Simulation summary

Within r2SCAN+rVV10, PbHfO3 perovskite (unstressed R3c structure, pseudo-cubic axes ordered a ≤ b ≤ c) (remark: this method missed its lab check; the cell is polar, so this may be a frozen ferroelectric's response) is found to have a Δε_soft/ε_ion along a of 0.42 and a relative weight of the soft mode in the phonon part of the permittivity (E ∥ b) of 0.42.
Within LDA, anatase-phase TiO2 with 1 B substituted for Ti and 1 H inserted interstitially in a cell of 8 formula units (most stable of the configurations tested, unstressed, P1 space group, axes in the ideal anatase setting with a ≤ b) (remark: the same calculation in r2SCAN+rVV10 missed its lab check; the cell is polar, so this may be a frozen ferroelectric's response) is found to have a Δε_soft/ε_ion along a of 0.14 and a soft-mode fraction of the ionic dielectric constant along c of 0.18.
Ruddlesden-Popper Ba4Hf3O10 (stress-free, space group I4/mmm, the ideal Ruddlesden-Popper cell's axes a ≤ b) was studied in PBEsol (remark: the same calculation in r2SCAN+rVV10 missed its lab check; its symmetry isn't settled), where its Δε_soft/ε_ion along a equals 0.44 and its relative weight of the soft mode in the phonon part of the permittivity (E ∥ b) equals 0.44.
anatase TiO2 ((112) film at 0% biaxial strain, space group I41/amd, the ideal anatase cell's axes a ≤ b) was studied in LDA (remark: the same calculation in r2SCAN+rVV10 missed its lab check; r2SCAN+rVV10 missed a lab check of how strain shifts anatase's soft mode), where its Δε_soft/ε_ion along a equals 0.76 and its relative weight of the soft mode in the phonon part of the permittivity (E ∥ b) equals 0.76.